Calculated properties

Calculations on a bilayer of H-MoSeTe (Se-Mo-Te from the bottom) midway between AbA BaB and AbA CbC stacking (site letters run upward through the stack, cations lowercase and anions uppercase) with HSE06-D3(BJ) on r2SCAN+rVV10 geometries (remark: not checked against measurements; sensitive to the layer spacing, which this method didn't relax) yield a relative energy with respect to AbA BaB stacking of 49.55 meV per unit cell.
With rev-vdW-DF2, we obtain for a bilayer of H-WSeTe (Se-W-Te from the bottom) midway between AbA BaB and AbA CbC stacking (site letters run upward through the stack, cations lowercase and anions uppercase) (remark: not checked against measurements; sensitive to the choice of valence shells) a relative energy with respect to AbA BaB stacking of 33.37 meV per unit cell and an interlayer gap Δz between the interfacial atomic planes of 3.464 Å.